Computed values

formula  symmetry  system  method  remark  result
Mo  Im-3m  Mo-site Cu at an edge dislocation with b ∥ ⟨100⟩, dislocation with b = ⟨100⟩ lying along ⟨011⟩ in the (011) slip plane, defect–image distance 8.9 Å along the line  r²SCAN on PBEsol geometries  this method missed its lab check in other metals  binding energy to the dislocation (positive if they attract) 1.71 eV
Si  Fd-3m  interstitial Fe at the perfect screw dislocation, Burgers vector 1/2⟨110⟩, line along ⟨110⟩, core structure: glide set, reconstructed with a double period, one defect per 15.4 Å of line  HSE06 on r²SCAN geometries  the same calculation in r2SCAN missed its lab check  binding energy to the dislocation (positive if they attract, Fermi level at mid-gap, charge 0 at the core and +1 in the bulk) 0.25 eV; binding energy to the dislocation (positive if they attract, charge 0) 0.42 eV
Nb  Im-3m  hydrogen interstitial at a screw dislocation with Burgers vector b = 1/2⟨111⟩, dislocation with b = 1/2⟨111⟩ lying along ⟨111⟩, defect–image distance 8.5 Å along the line  PBEsol  the same calculation in r2SCAN missed its lab check in other metals  binding energy to the dislocation (positive if they attract) 0.04 eV
Ru  P63/mmc  Ge on Ru's site at the basal ⟨a⟩ edge dislocation, Burgers vector 1/3⟨11-20⟩, line along ⟨1-100⟩, glide plane (0001), one defect per 9.3 Å of line  r²SCAN on PBEsol geometries  this method missed its lab check in other metals  binding energy to the dislocation (positive if they attract) 1.47 eV
Ge  Fd-3m  P substituting for Ge at an undissociated screw dislocation, Burgers vector 1/2⟨110⟩, line along ⟨110⟩, core structure: glide set, reconstructed with a double period, one defect per 16.1 Å of line  HSE06 on r²SCAN geometries  the same calculation in r2SCAN missed its lab check in Si; the clean core has a lower form, which was corrected for; an electronic state is unsure  binding energy to the dislocation (positive if they attract, Fermi level 0.17 eV above the valence band) 0.19 eV; binding energy to the dislocation (positive if they attract, Fermi level 0.42 eV above the valence band) 0.20 eV
CSi  P6_3mc  substitutional Ga on the Si site at the C core of the basal 90° Shockley partial dislocation, 4H polytype, Burgers vector 1/3⟨1-100⟩, line along ⟨11-20⟩, glide plane (0001), core structure: glide set, with the double-period reconstruction, one defect per 12.3 Å of line  r2SCAN  this method missed its lab check in Si  binding energy to the dislocation (positive if they attract, Fermi level 0.48 eV above the valence band) 0.50 eV; binding energy to the dislocation (positive if they attract, Fermi level 2.4 eV above the valence band) 0.50 eV
Cu  Fm-3m  Cu-site Sb impurity at the 60° dislocation (b = 1/2⟨110⟩), dislocation with b = 1/2⟨110⟩ lying along ⟨110⟩ in the (111) slip plane, defect–image distance 7.6 Å along the line  PBEsol  the same calculation in r2SCAN missed its lab check  binding energy to the dislocation (positive if they attract) 0.49 eV
AsGa  F-43m  Te_As at the As core of the 90° Shockley partial dislocation, Burgers vector 1/6⟨112⟩, line along ⟨110⟩, glide plane (111), core structure: glide set, with the double-period reconstruction, one defect per 16.0 Å of line  HSE06 on r²SCAN geometries  the same calculation in r2SCAN missed its lab check in Si; includes the potential of a charged line, which depends on the cell  binding energy to the dislocation (positive if they attract, Fermi level 0.25 eV above the valence band) -0.06 eV; binding energy to the dislocation (positive if they attract, Fermi level 1.11 eV above the valence band) 1.55 eV